Computed values

α-cristobalite SiO2(101) slab terminated with F at an areal density of 4.9 nm⁻², etch step (*O)3SiF + HF(g) + NH3(g) → (*O)2SiF2 + *OH + NH3(g) (HF breaking the Si-O back bond, with NH3 as the proton's relay), cell area 1.63 nm²; HSE06-D3(BJ)//r2SCAN+rVV10 (remark: the saddle covers only a later part of the step); computed electronic gap of the thin slab model at the TS geometry, counting surface states: 6.95 eV
NH2/H-terminated Si(100)-(2×1) (one of each per dimer, all NH2 on one side of the row), etch step (*Si)2(*SiH)Si(NH2) + HF(g) + HF(g) → (*Si)2(*SiH)SiF + HF(g) + NH3(g) (HF replacing NH2, with a second HF as the proton's relay), cell area 1.18 nm²; r2SCAN+rVV10 (remark: its k-points omit Γ, so the gap may be too wide); computed E_gap (thin slab, incl. surface states, before reaction): 1.52 eV; computed HOMO–LUMO gap of the thin slab after the step (including surface states, any gaseous product removed): 1.54 eV